{"formula": "HfO2: monoclinic HfO2 with 2 Ti and 2 H added, and 2 Hf removed, structure ecdf39", "xc": "PBEsol", "energy change from the start [eV]": -1.05}
{"formula": "Si: silicon with 2 B added and 4 Si removed, in charge state −1, structure 2b4231", "xc": "PBEsol", "energy change from the start [eV]": -3.25}
{"formula": "Al2O3: the α-Al2O3(0001) surface with 1 F, 1 O and 1 H added, structure 7c530d", "xc": "PBEsol", "energy change from the start [eV]": -1.51}
{"formula": "BN: monolayer hexagonal BN with 1 Al and 4 C added, and 1 B removed, structure c3703b", "xc": "r2SCAN", "energy change from the start [eV]": -1.41}